Simulation summary

ordered MgS₀.₅Se₀.₅ (space group P3m1), 4 GPa | BLYP | conduction-band effective mass 0.24 m_0
Sn₂ZrGeO₈ (space group Cmm2) | LDA | conduction-band effective mass 0.31 m_0
ordered Sn₀.₅Ge₀.₅S₂ (space group P3m1) | r²SCAN | conduction-band effective mass 0.40 m_0
ordered Mg₀.₁₂₅Zn₀.₈₇₅O (space group Cm) | PBEsol | conduction-band effective mass 0.17 m_0